Calculated properties

* NaBaCdBi (F-43m): DFT (LDA) calculated Eg 0.43 eV